Computed values

| Crystal | Symmetry | Theory | Remark | Result |
|---|---|---|---|---|
| GaGe2Y | P4/mmm, tetragonal | MACE-MPA-0 (machine-learned potential) | - | K0 71 GPa |
| HIOSr | P63mc, hexagonal | SevenNet-0 (machine-learned potential) | without LO-TO splitting | maximum zone-center phonon frequency (no LO-TO splitting) 3627 cm^-1 |